Compound	Symmetry	Case	Functional	Remark	Result
non-crystalline Ta2O5	-	reaction Ta-O + CH3OH → Ta-OCH3 + H-O of one molecule with one Ta-O bond, one site chosen for a low-lying TS, d(Ta–O) = 1.9 Å, ∠Ta–O–Ta = 130°, 6 O on the attacked Ta, 2 Ta on the leaving O	r²SCAN+rVV10	a learned potential made the glass; other bonds change too	change in zero-point energy on forming the prereaction complex from the gas-phase molecule and the empty glass 0.14 eV
C	Fd-3m	Sn on C's site next to interstitial C, in its lowest form at each charge	HSE	depends on the cell's size; the spin is unsure	trap level Et − Ev (+/0) 1.13 eV; pressure coefficient of the (+1/0) charge transition level with respect to the valence band edge 3 meV/GPa; pressure coefficient of the (+1/0) transition level relative to the conduction band, as depth below the CBM 2 meV/GPa
ordered Hf0.5Zr0.5O2	No. 7	pair made of magnesium replacing hafnium and the hydrogen interstitial (Mg_Hf–H_i), overall spin moment 1 μB when the defect charge is 0, 0 μB when it is -1, metastable arrangement when it is 0	r²SCAN	one charge is never the lowest (negative U)	ΔQ in the one-dimensional configuration coordinate diagram (0/-1) 3.66 amu^½ Å; largest single-atom relaxation between charge states 0 and -1 0.55 angstrom
h-BN	P63/mmc	B on N's site next to N on B's site, at the measured lattice, charge -1, spin 1/2, about C1 symmetry, nucleus: B with 3 N at 1.41 to 1.43 Å, 2.37 Å from the atom with the most spin	PBEsol on HSE06 geometries	this charge is never the stable one	isotropic hyperfine parameter a for ¹¹B 1.70 MHz; dipolar hyperfine coupling T of ¹¹B (A∥ = a_iso + 2T) 2.04 MHz; ¹¹B quadrupolar coupling constant CQ 3.46 MHz; N↑ − N↓ in the atom's Voronoi cell 0.033 electrons
HfO2 (amorphous, surface OH: 6.7 nm⁻²)	-	band of the symmetric Hf-O stretch of OH bonded to two Hf (mixed with the Hf-O stretch of OH bonded to Hf; one mode per cell) at the reacting site before the step O-H* + HfCl4 → O-HfCl3* + HCl, lateral cell size 1.2 nm²	rev-vdW-DF2	not checked against measurements; one small patch, and a learned potential made the glass; less sure, as it couples to atoms that were held	integrated IR absorption intensity per cell, polarised along the surface normal 17 km/mol
HF-covered rutile GeO2(110) (1.9 HF/nm², initially bare)	-	reaction HF(g) → HF(surface, split or whole), lateral cell area of 1.07 nm²	RPA@PBEsol//r²SCAN+rVV10	not checked against measurements; sensitive to the slab's thickness	mean energy change of the reaction on going from zero to this coverage -1.72 eV
B4 zinc(II) oxide	-	pair made of silver replacing zinc and nitrogen replacing oxygen (Ag_Zn–N_O), charge 0, spin 1, about C1 symmetry, nucleus: Zn with 3 O at 1.95 to 1.98 Å and 1 N at 1.98 Å, 1.98 Å from the atom with the most spin	HSE	the ground state is unsure	N↑ − N↓ in the atom's Voronoi cell 0.029 electrons; site-projected net spin of s character (PAW sphere) -0.005 electrons; integrated p spin density inside the atomic PAW sphere 0.003 electrons; d-projected spin magnetization within the atom's PAW sphere 0.031 electrons
aqueous conversion of [Fe(C7H4O3)(H2O)4]⁺ (octahedral, sextet, ligand bound by 1 carboxyl O and 1 phenolic O) to [Fe(C7H5O3)(OH)(H2O)3]⁺ (octahedral, sextet, ligand bound by 1 carboxyl O and 1 phenolic O, protonated at carboxyl O)	-	balanced by liquid water; ligand, in any protonation state: salicylate	LC-ωPBE-D3(BJ)/SMD//B3LYP-D4 with no outer waters	not checked against measurements	standard Gibbs energy difference (products − reactants) at 25 °C 20.5 kJ/mol
Ge(100)-(2×1), with one H on each dimer atom	-	etch step (*Ge)2(*GeH)Ge• + FNO(g) → (*Ge)2(*GeH)GeF + NO(g) (the dangling bond taking F from FNO), 1.28 nm² cell	r²SCAN+rVV10	-	new Ge-F bond length in the product 1.77 angstrom
cyclo[C(CH2O)CHCHCHCH](ads) + O(ads) → cyclo[C(CHO)CHCHCHCH](ads) + OH(ads) on Ir(100)	-	-	harmonic transition-state theory on optB88-vdW//rev-vdW-DF2	the same calculation in rev-vdW-DF2 missed its lab check on barriers	log10 of the forward reaction rate per site in s⁻¹ at unit coverages and 200 °C 1.1; log10 of the forward reaction rate per site in s⁻¹ at unit coverages and 300 °C 3.2; log10 of the forward reaction rate per site in s⁻¹ at unit coverages and 400 °C 4.7; log10 of the reverse rate coefficient in s⁻¹ per surface site at 300 °C, for unit coverages of the reacting species 2.2
freestanding (111) film of cubic-phase CeO2 (fluorite, space group Fm-3m) with a thickness of 5 cation layers	-	NH3 coverage of 3 per 51 Å² on each side	PBEsol on r²SCAN+rVV10 geometries	not checked against measurements	surface energy γ (mean of both faces, relative to the crystal and free NH3 at 0 K) 0.36 J/m^2; ΔE vs. bulk cubic (Fm-3m) fluorite plus isolated NH3 at 0 K 113.9 meV per cation; adsorption energy per NH3 relative to the bare film (negative if favorable) -0.498 eV
Si(100)-(2×1) with the dangling bond of every dimer atom saturated by one H	-	Cl atom (bonded to Mo; Cl-Mo 2.25 Å; one of 2 alike) of intact adsorbed MoOCl4, coverage = 0.85/nm2	r²SCAN on r²SCAN+rVV10 geometries	partly dissociated, with a bond stretched by over 18%; at best metastable, as a reacted form is lower; a bond of the surface opens	ground-state partial charge on Cl from Bader analysis -0.48 e; spread of initial-state Cl 2p3/2 binding-energy shifts over like sites (maximum minus minimum) 0.09 eV
an extra Rh atom in borosilicate glass with four B to 15 Si	-	charge +3, Fermi level at mid-gap, mean over cells' lowest sites	r²SCAN	not checked against measurements; the glass is a bond-switching model	solution energy with respect to elemental bulk Rh 11.09 eV; incorporation energy relative to an isolated Rh atom 5.68 eV
H_i in a-In-Al-O (In:Al = 2:1)	-	EF − E_CBM = 0, Δμ = 0 with respect to ½H2	HSE06 (relaxed in HSE06)	a learned potential made the glass; not checked against measurements	std. dev. of formation energy over sites, q = +1 0.16 eV; site-to-site spread (1σ) in the formation energy of the -1 state with only the hydride counted for the -1 state 0.23 eV
gaseous BH2(vinyl)	-	name: vinylborane	binary-encounter-Bethe (BEB) theory on Hartree-Fock orbitals with an ωB97M-V threshold	this method missed its lab check	maximum total electron ionization cross section σ_max 7.27 Å²
O vacancy in the near-interface region of SiO2 on strained Si0.5Ge0.5(001) (matched to Si)	-	5.7 Å into the amorphous SiO2 from interface 1, total charge 0, reaction: Si-Si + H2 → Si-H + H-Si	RPBE	one path at one site in one model; not checked against measurements	Ea,rev 2.85 eV
gaseous Te(OH)	-	name: hydroxotellurium	G0W0@ωB97X-D3(BJ)//ωB97X-D3(BJ)	not checked against measurements	BE of occupied level 1 (levels counted from the highest, degeneracies grouped) 8.4 eV; BE of occupied level 2 (levels counted from the highest, degeneracies grouped) 8.7 eV; BE of occupied level 3 (levels counted from the highest, degeneracies grouped) 9.3 eV; BE of occupied level 4 (levels counted from the highest, degeneracies grouped) 12.3 eV; BE of occupied level 5 (levels counted from the highest, degeneracies grouped) 13.1 eV; BE of occupied level 6 (levels counted from the highest, degeneracies grouped) 16.1 eV
initially bare W(110), then modified (added H: 14.2 per nm²)	-	recoil ejection of WH from the surface, kick along the outward normal to the group WH as a whole with ligands that it shared with its neighbours, which has 10 W-W, 2 W-H and 2 H-W bonds to the surface and whose W lies 1.10 Å below the highest atom, 0.85 nm² cell at 0 K	r²SCAN molecular dynamics	not checked against measurements	estimated kinetic energy remaining in the outward motion of W once free of the surface, given a recoil of 11.74 eV 0.55 eV; estimated kinetic energy remaining in the outward motion of W once free of the surface, given a recoil of 14.98 eV 4.28 eV
a-In-Ga-O (cation ratio In:Ga = 1:5)	-	O atom (bonded to 2 In and 1 Ga; 3.50 Å from the defect) at an O vacancy (charge 0; the missing O was bonded to 1 In and 2 Ga; nearest metals Ga at 1.5 Å, Ga at 1.7 Å, In at 2.2 Å, Ga at 3.5 Å and Ga at 3.6 Å)	r²SCAN	not checked against measurements; a learned potential made the glass; with the core hole its sign may differ	initial-state chemical shift of the O 1s binding energy from its mean in the defect-free film -0.27 eV; defect-induced initial-state shift in the O 1s binding energy of the same atom 0.14 eV
reaction NH3* + F* → NH2* + HF* on Si-terminated ZrSi2(021) (axes c < a < b)	-	-	harmonic transition-state theory on rev-vdW-DF2	this method missed its lab check on barriers	log10 of the forward reaction rate per site in s⁻¹ at unit coverages and 200 °C 2.4; log10 of the forward reaction rate per site in s⁻¹ at unit coverages and 300 °C 4.2; log10 of the forward reaction rate per site in s⁻¹ at unit coverages and 400 °C 5.4; log10 of the reverse rate coefficient in s⁻¹ per surface site at 300 °C, for unit coverages of the reacting species 7.8
hexagonal lanthanum(III) oxide	-	pair made of aluminum replacing lanthanum and nitrogen replacing oxygen (Al_La–N_O), most stable geometry for each charge state	HSE	the supercell may bias an open shell's anisotropy; not checked against measurements	biaxial strain coefficient of the formation energy ((001) plane, tensile strain positive) in charge state +2, Fermi energy at the valence-band maximum 123 meV/%; rate of change of the formation energy with uniaxial-stress tensile strain along [100], q = +2, Fermi energy at the valence band edge, lowest value over orientations -62 meV/%; formation energy change per unit tensile strain under [100] uniaxial stress, highest value over orientations, q = +2, EF at the valence band maximum 81 meV/%
(001)-oriented polar orthorhombic HfO2 (space group Pca2_1) between short-circuited titanium-terminated TiC(111) electrodes	-	8 cation planes thick, rock-salt TiC strained to fit the film, abrupt single-domain model, polarization counted from cubic fluorite, at the interface that the polarization points toward	r²SCAN+rVV10	not checked against measurements; the film became distorted at an interface; the film reconstructed here	vertical distance between the outermost film cations and the electrode's surface plane 2.69 angstrom; buckling Δz of the first electrode plane 0.14 angstrom; Bader charge per unit area of the electrode half nearer the interface 6.04 e/nm²; mean Bader charge q_Bader of the film's outermost O -1.38 e; signed distance from the film's outermost cation plane to its outermost oxygen atom (outward positive) 1.53 angstrom
single Mn impurity atom in fluorosilicate glass (FSG) (SiOF) with 7% F	-	q = +2 e, Fermi level in mid-gap, arithmetic mean over the global-minimum sites of the cells	DD-PBE0 on r²SCAN geometries	not checked against measurements; the glass is a bond-switching model	incorporation energy relative to an isolated Mn atom -2.21 eV
water-induced Si–O bond scission in aqueous SiF3-OSi(OH)3 (a molecular model of SiO2)	-	associative reaction in pure water with 2 more waters included explicitly	LC-ωPBE-D3(BJ)/SMD//B3LYP-D4	this method missed its lab check	reactant-complex free energy at 25 °C, referenced to the free reactants 14.3 kJ/mol; Gibbs free energy of the first transition state (Si-O bond formation) relative to the separated reactants at 25 °C 24.2 kJ/mol; ΔG of the first intermediate (adduct) vs. separated reactants at 25 °C 4.3 kJ/mol; ΔG of TS2 vs. separated reactants (H transfer, 25 °C) 8.3 kJ/mol; Gibbs free energy change from the separated reactants to the second intermediate, an adduct, at 25 °C 7.9 kJ/mol; Gibbs free energy change at 25 °C from the isolated reactants to the third transition state (transfer of hydrogen) 26.0 kJ/mol